First-principles data

r²SCAN molecular dynamics run on BN, B primary knock-on atom (PKA), h-BN structure, bonded to 3 N, 192-atom cell, 0 K, r2SCAN+rVV10 lattice parameters, PKA direction [-1 0.31 0.69 0.57] in four-index notation, 47° off-bond, 0.8 Å impact parameter on the N atom 4.0 Å ahead (remark: not checked against measurements; from the kinematics of one head-on collision with a free atom) finished: lowest H ion impact energy that can deliver the threshold recoil for any residual damage = 131 eV, lowest He ion impact energy that can deliver the threshold recoil for any residual damage = 52.0 eV, lowest B ion impact energy that can deliver the threshold recoil for any residual damage = 41.0 eV, lowest F ion impact energy that can deliver the threshold recoil for any residual damage = 44.3 eV, lowest Ar ion impact energy that can deliver the threshold recoil for any residual damage = 61.2 eV, lowest As ion impact energy that can deliver the threshold recoil for any residual damage = 93.0 eV
r²SCAN molecular dynamics run on ordered In0.5Ga0.5As, As primary knock-on atom (PKA), CuAu-ordered ZB, first shell 2 Ga and 2 In, 144 atoms per supercell, 0 K, recoil direction [1 -0.03 0.14], 47° off the closest bond, b = 1.8 Å from the Ga atom 4.5 Å downstream (remark: not checked against measurements; from the kinematics of one head-on collision with a free atom) finished: lowest H ion impact energy that can deliver the threshold recoil for any residual damage = 218 eV, lowest He ion impact energy that can deliver the threshold recoil for any residual damage = 59.2 eV, lowest B ion impact energy that can deliver the threshold recoil for any residual damage = 25.9 eV, lowest F ion impact energy that can deliver the threshold recoil for any residual damage = 17.7 eV, lowest Ar ion impact energy that can deliver the threshold recoil for any residual damage = 12.6 eV, lowest As ion impact energy that can deliver the threshold recoil for any residual damage = 11.4 eV